Calculated properties

Compound, Space group, Method, Remark, Result
orthorhombic Ba2InO, Cmcm, r2SCAN+rVV10, -, unscreened plasma energy of free electrons 2.54 eV; least unscreened plasma energy over polarisations 0.89 eV; lowest plasmon 9.00 eV; sunlight absorbed by an opaque piece 53 %; daylight through a 10 nm film 34 %; width of hyperbolic range 0.25 eV
monoclinic TlZn(SO4)Cl, P21/c, r2SCAN+SOC, -, valence spin splitting 0.00 meV; valence spin splitting coefficient α 0.00 eV Å; conduction spin splitting 0.00 meV; conduction spin splitting coefficient α 0.00 eV Å
orthorhombic V4Mn3Ga, Pmmm, r²SCAN, "may be wrong, to judge by measurements", Curie temperature 2330 K; mean field temperature 3330 K; Curie Weiss temperature -5500 K; magnon bandwidth 773 meV
monoclinic Rb2Sr2TeO6, C2/m, r2SCAN+SOC, -, valence spin splitting 0.00 meV; valence spin splitting coefficient α 0.00 eV Å; conduction spin splitting 0.00 meV; conduction spin splitting coefficient α 0.00 eV Å
ScPdPtAu, I-4m2, r²SCAN, -, reflectance (450 nm) 47 %; reflectance (550 nm) 56 %; reflectance (633 nm) 59 %; reflectance (650 nm) 60 %
MgAgIn, P-62m, r²SCAN, -, interband ε2 (0.5 eV) 109; interband ε2 (0.75 eV) 58; interband ε2 (1 eV) 45; interband ε2 (1.25 eV) 30; interband ε2 (1.5 eV) 29; interband ε2 (2 eV) 27
orthorhombic Ba4TeSe3, Pmmm, r2SCAN+rVV10, -, energy above hull 19 meV/atom; cohesive energy 4.75 eV/atom; density 5.01 g/cm³; formation energy with spin-orbit coupling -2.304 eV/atom
orthorhombic MgCd3O4, Cmmm, r²SCAN, -, "electrons per atom (filled shells, Cd 4d) 9.9; band centre from the valence band top (filled shells, Cd 4d) -7.12 eV; electrons per atom (filled shells, O 2p) 5.4; band centre from the valence band top (filled shells, O 2p) -2.51 eV"
tetragonal Sr2MnMoO6, I4/m, r2SCAN+U, -, Curie Weiss temperature 18 K
monoclinic CHLiO2, C2/c, r2SCAN+rVV10, elastically unstable, density 1.49 g/cm³
Sc5RuIn2, Pbam, r²SCAN, -, mean Bader basin volume (Sc) 13.2 Å³; mean Bader basin volume (Ru) 35.9 Å³; mean Bader basin volume (In) 35.1 Å³
tetragonal BaAgTe2Se4, I-42m, r2SCAN+rVV10, -, plasma frequency 4.05 eV; rms Fermi velocity 6.40 ×10⁵ m/s; resistivity times mean free path 21.0 ×10⁻¹⁶ Ω m²; lowest plasma frequency 2.01 eV; highest plasma frequency 4.75 eV; resistivity times mean free path along best axis 15.8 ×10⁻¹⁶ Ω m²
Na2SrPuBr8, P2/m, r2SCAN+rVV10, -, electron mass (at 20° from the normal to the bc plane) 6.7 m_e; electron mass (at 20° from c) 36 m_e
orthorhombic Sc6Ni5Pt, Cmmm, r²SCAN, -, wavelength (dip in reflectance) 540 nm; reflectance (dip in reflectance) 32 %
K2PaU3O12, R-3m, HSE06, -, computed band gap 0.00 eV
LaIr2GeAs, P4/nmm, r²SCAN, -, mean Bader charge (La) 1.64 e; mean Bader charge (Ir) -0.91 e; mean Bader charge (Ge) 0.25 e; mean Bader charge (As) -0.07 e